First-principles data

When ruthenium zinc hydride (RuZn2H6) (space group R-3) is calculated with r²SCAN, the formation enthalpy is -0.05 eV per atom.
When Sn3Ca2GeP4 (space group R-3m) is calculated with r²SCAN, the formation enthalpy is -0.56 eV per atom.
We ran HSEsol on ZrCuNS (space group R-3m) and found that its formation enthalpy is -1.31 eV per atom.
When TcMo7Zn23CuN32 (space group Cm) is calculated with r2SCANh, the formation enthalpy is -0.31 eV per atom.
When scandium aluminum telluride (ScAl3Te6) (space group P-31c) is calculated with r2SCAN+rVV10, the formation enthalpy is -0.73 eV per atom.
We ran HSE06 on orthorhombic AlLuO3 and found that its formation enthalpy is -3.43 eV per atom.
We ran r2SCAN+rVV10 on the Zr-Ti-Bi compound ZrTiBi (space group I4/mmm) and found that its formation enthalpy is -0.39 eV per atom.
When copper selenide (Cu15Se8) (space group Pmn21) is calculated with r²SCAN, the formation enthalpy is -0.12 eV per atom.